Calculated properties

We ran r2SCAN on Ru substituting for Sc at the Σ11 (113)[1-10] symmetric tilt grain boundary in L12 Al3Sc (most stable site, one solute atom per 1.11 nm²) and found that its nearest Al neighbour distance from the Ru solute is 2.50 Å, its nearest Sc neighbour distance from the Ru solute is 3.05 Å, its net atomic charge of the Ru solute (Bader) is -3.12 e and its Voronoi cell volume of the Ru solute is 15.9 Å³.